hexagonal ordered Sn0.5Ge0.25Si0.25 (space group P63mc, #186), neutral Ge-on-Si antisite, relative to the pure elements, supercell of 32 atoms / HSE06 hybrid DFT (remark: doubtful: it includes the strain energy of another functional's geometry) / formation energy E_f: -0.28 eV
hexagonal Cu4Hf3Si2 (space group P-62m, #189), neutral Si-site vacancy, relative to the pure elements, supercell of 27 atoms / r²SCAN+SOC (remark: doubtful: it includes the strain energy of another functional's geometry) / formation energy E_f: 3.51 eV
cubic Zn3Zr (space group Pm-3m, #221), neutral Zn-on-Zr antisite, Zr-rich environment, 32 atoms per supercell / MACE-MPA-0 (machine-learned potential) / formation energy E_f: 2.19 eV
In2Al2PSb3 (space group Pm), neutral Sb vacancy (site 1 of 3), 32-atom cell, from the pure elements / r²SCAN+D3(BJ) (remark: doubtful) / formation energy E_f: 1.58 eV
triclinic SnLa6P2Se3 (space group P-1, #2), neutral Se interstitial, relative to the pure elements, supercell of 36 atoms / rMS-RPBEl (remark: doubtful: it includes the strain energy of another functional's geometry) / formation energy E_f: 0.17 eV
rhombohedral RhCs3F6 (space group R-3, #148), neutral Rh interstitial, relative to the pure elements, supercell of 30 atoms / r2SCAN meta-GGA / formation energy E_f: 4.54 eV
Mg2Rh (space group Cmcm), neutral O interstitial, 36-atom cell, Mg-rich / SevenNet-l3i5 (machine-learned potential) / formation energy E_f: -2.38 eV
triclinic Ga4In3AsSb6 (space group P1, #1), neutral In-site vacancy (site 2 of 3), relative to the pure elements, supercell of 28 atoms / r2SCAN meta-GGA (remark: doubtful) / formation energy E_f: 2.75 eV
trigonal Ga2PdPt3Y2 (space group P3m1, #156), neutral Y-site vacancy (next to 6 Ga, 1 Pd and 7 Pt), relative to the pure elements, supercell of 32 atoms / HSE06 hybrid DFT (remark: doubtful: it includes the strain energy of another functional's geometry) / formation energy E_f: 4.82 eV
MoPd6Zn (space group P4/mmm), neutral Zn-on-Mo antisite, 32-atom cell, from the pure elements / r²SCAN+SOC / formation energy E_f: -1.35 eV
monoclinic Ag6Pt5 (space group Cm, #8), neutral Pt-site vacancy (next to 7 Ag and 5 Pt), Ag-rich environment, 33 atoms per supercell / MS0 (remark: doubtful: it includes the strain energy of another functional's geometry) / formation energy E_f: 1.55 eV
VF3 (space group Pm-3m), neutral H interstitial, 32-atom cell, F-rich / DFT (PBEsol) / formation energy E_f: 2.38 eV
rhombohedral GaNb2C (space group R3m, #160), neutral C-site vacancy, relative to the pure elements, supercell of 28 atoms / r2SCAN meta-GGA / formation energy E_f: 2.66 eV
monoclinic AgGeAsO5 (space group C2/c, #15), neutral Ag-site vacancy, relative to the pure elements, supercell of 32 atoms / HSE06 hybrid DFT (remark: doubtful: it includes the strain energy of another functional's geometry) / formation energy E_f: 1.49 eV
tetragonal AlFe2Ti (space group P4/mmm, #123), neutral Fe-site vacancy, relative to the pure elements, supercell of 32 atoms / r²SCAN+rVV10 (remark: doubtful: it includes the strain energy of another functional's geometry) / formation energy E_f: 1.08 eV
Pd5Au (space group C2/m), neutral Pd vacancy (site 3 of 3), 36-atom cell, Au-rich / r²SCAN+SOC (remark: doubtful: it includes the strain energy of another functional's geometry) / formation energy E_f: 1.12 eV
monoclinic SnPb4S4Se (space group C2/m, #12), neutral S-site vacancy (next to 6 Pb), relative to the pure elements, supercell of 30 atoms / r2SCAN meta-GGA / formation energy E_f: 2.40 eV
tetragonal Li2K2SSe (space group P4mm, #99), neutral S-on-Se antisite, relative to the pure elements, supercell of 24 atoms / AM05 (remark: doubtful: it includes the strain energy of another functional's geometry) / formation energy E_f: -0.04 eV
triclinic In7Rh4Y3 (space group P-1, #2), neutral Rh-on-In antisite (site 2 of 4), relative to the pure elements, supercell of 28 atoms / DFT (PBEsol) / formation energy E_f: 0.51 eV
tetragonal ScTe (space group P4/nmm, #129), neutral Te interstitial, Sc-rich environment, 32 atoms per supercell / PET-MAD-S 1.6 (machine-learned potential) / formation energy E_f: 3.99 eV
trigonal Al3N2As (space group P3m1, #156), neutral Li in an interstitial position, relative to the pure elements, supercell of 36 atoms / PET-MAD-S 1.6 (machine-learned potential) / formation energy E_f: 1.54 eV
cubic PdIrTi6 (space group Pm-3, #200), neutral Pd-site vacancy, relative to the pure elements, supercell of 32 atoms / PET-OMat-S (machine-learned potential) / formation energy E_f: 3.81 eV
monoclinic BiAgBaS3 (space group P21/m, #11), neutral Ba-on-Bi antisite, relative to the pure elements, supercell of 24 atoms / HSE06 hybrid DFT (remark: doubtful: it includes the strain energy of another functional's geometry) / formation energy E_f: -2.54 eV
AlSeO4F (space group P-1), neutral F vacancy, 28-atom cell, from the pure elements / r²SCAN+D3(BJ)-ATM (remark: doubtful: the cell, or its vacuum, may be too small for this result) / formation energy E_f: 5.88 eV